r2SCAN+rVV10 run on NbNSe (R-3m) finished: net magnetization = 0.0 Bohr magnetons per atom
r²SCAN run on Pt₃C (P-1) finished: net magnetization = 0.1 Bohr magnetons per atom
r2SCAN+rVV10 run on Mg₃SnP₂Se₂ (P-4m2) finished: net magnetization = 0.0 Bohr magnetons per atom
optB88-vdW run on CoNb₄SiTe₄ (Ibam) finished: net magnetization = 0.0 Bohr magnetons per atom
HSE06+D3 run on BeTe₂O₃F₄ (Pmn2₁) finished: net magnetization = 0.0 Bohr magnetons per atom
r2SCAN+rVV10 run on WOI₂ (P-1) (remark: the magnetic order is undecided) finished: net magnetization = 0.0 Bohr magnetons per atom
r2SCAN+rVV10 run on InGaSb₄ (P-3m1) finished: net magnetization = 0.0 Bohr magnetons per atom
r2SCAN+rVV10 run on ZnCoS₂ (I-42d) finished: net magnetization = 0.0 Bohr magnetons per atom
r2SCAN+U run on LaMnF₆ (P-1) (remark: the magnetic order is undecided) finished: net magnetization = 0.5 Bohr magnetons per atom
r2SCAN+U run on Cu₅FeGa₂Rh₄O₁₃ (P-6m2) (remark: the magnetic order is undecided) finished: net magnetization = 0.0 Bohr magnetons per atom
r2SCAN+U+rVV10 run on BiCo₂GaO₅ (Aem2) finished: net magnetization = 0.0 Bohr magnetons per atom
r²SCAN run on Ti₂NbAl₂ (C2/m) finished: net magnetization = 0.1 Bohr magnetons per atom
GGA-PBEsol run on KNbMoO₆ (P4bm) finished: net magnetization = 0.0 Bohr magnetons per atom
r²SCAN run on Ge₂TcO₆ (P1) finished: net magnetization = 0.0 Bohr magnetons per atom
r²SCAN run on SrCaAu₂As₂ (Pnnm) finished: net magnetization = 0.0 Bohr magnetons per atom
r2SCAN+U run on MgNiZrO₄ (Pnma) finished: net magnetization = 0.0 Bohr magnetons per atom
r2SCAN+rVV10 run on AlSi5B23 (P1) finished: net magnetization = 0.0 Bohr magnetons per atom
r²SCAN run on MnCu₃AlB (Aem2) finished: net magnetization = 0.0 Bohr magnetons per atom
r2SCAN+rVV10 run on MgBeTe₂ (Pmc2₁) finished: net magnetization = 0.0 Bohr magnetons per atom
r2SCAN+U run on TiIrF₅ (Cm) (remark: the magnetic order is undecided) finished: net magnetization = 0.1 Bohr magnetons per atom
rev-vdW-DF2 run on Ge₂SeS (R3m) finished: net magnetization = 0.0 Bohr magnetons per atom
r²SCAN run on tetragonal cobalt(II) selenide finished: net magnetization = 0.0 Bohr magnetons per atom
r²SCAN run on CaRuInGe2 (Pbcm) finished: net magnetization = 0.0 Bohr magnetons per atom
r²SCAN run on Rh₂CCl₂ (P-3m1) (remark: the magnetic order is undecided) finished: net magnetization = 0.2 Bohr magnetons per atom
r2SCAN+rVV10 run on LaSc₂NbS₆ (P2₁/c) finished: net magnetization = 0.0 Bohr magnetons per atom
r²SCAN run on Zr₂Zn₂Sn (Pmmm) finished: net magnetization = 0.0 Bohr magnetons per atom
r²SCAN run on L12 triiron aluminide finished: net magnetization = 1.8 Bohr magnetons per atom [experimental value: Fe3Al (Fm-3m): saturation moment per atom = 1.3 μB]
HSE run on BiVTcO₆ (P1) finished: net magnetization = 0.3 Bohr magnetons per atom
r2SCAN+U run on CoGaGeO₅ (P4/nmm) (remark: the magnetic order is undecided) finished: net magnetization = 0.0 Bohr magnetons per atom
r2SCAN+rVV10 run on Mn₂GeVTe₂ (Cmcm) finished: net magnetization = 1.7 Bohr magnetons per atom
r2SCAN+U run on Al₂RuVO₆ (C2) finished: net magnetization = 0.1 Bohr magnetons per atom
r²SCAN run on SrLa₂ZnO₅ (C2/m) finished: net magnetization = 0.0 Bohr magnetons per atom